Simulation summary

orthorhombic HHgOF (No. 31) by WC → computed Eg 0.41 eV